compound & symmetry & theory & remark & excess enthalpy over a mechanical mixture of P-62m ZrPtGa and P-62m ZrPtZn [meV/atom] \\
\hline
Zr3Pt3ZnGa2 & #38 & SG4 & doubtful: it includes the strain energy of another functional's geometry & -5.049 \\